Simulation summary

CdS<sub>2</sub>Se<sub>3</sub>Zn<sub>4</sub> in Imm2 (-1% biaxial strain in the (100) plane) was studied in Stillinger-Weber (force field), where its energy relative to the unstrained cell equals 1.748 meV/atom and its mean in-plane stress, positive in tension equals -1.244 GPa.